{"formula": "MgSc2SiN4", "sg": "I-42m, #121", "xc": "HSE06", "computed Eg (direct) [eV]": 4.122}
{"formula": "MgAg2SnSe4", "sg": "P-42m, #111", "case": "on the lattice of MgAg2SnS4", "xc": "HSE06", "computed Eg (direct) [eV]": 1.116}